When a 3-atom W cluster on bare monoclinic HfO2(-111) is calculated with r²SCAN+rVV10 (remark: this method missed its lab check; reactions weren't searched for, so a lower one may exist), the energy difference E(surface bonds broken) − E(lowest intact form) is -0.26 eV. When interstitial hydrogen close to the interface of m-HfO₂(001) with amorphous SiO₂ (3.4 Å into the amorphous SiO2 from interface 2, bonded to 1 O at charge +1, bonded to 1 Si at charge -1) is calculated with HSE06 (remark: one site in one model; its depth differs with its charge; this method missed its lab check), the effective U for charge state 0 is -2.98 eV. When the fragmentation pathway [GeFBr]⁺ → GeBr + [F]⁺ (gas phase) is calculated with ωB97M-V//ωB97X-D3(BJ) (remark: not checked against measurements), the ΔE_diss(0 K) is 12.44 eV. We ran HSE06 on r²SCAN geometries on a Ga atom (with a share of the trapped electrons; neighbours O at 1.84, 1.87, 1.90 and 1.91 Å; nearest metal In at 3.07 Å; 2.26 Å from the defect) at an O vacancy (charge 0; the missing O was bonded to 1 In, 1 Ga and 1 Zn; nearest metals In at 1.8 Å, Zn at 1.9 Å, Ga at 2.3 Å, In at 2.9 Å and In at 3.5 Å) in amorphous-phase InGaZnO₄ (remark: such values missed their lab check; a learned potential made the glass) and found that its ⁷¹Ga QCC (C_Q) is 33.2 MHz and its electric-field-gradient (EFG) asymmetry η is 0.55.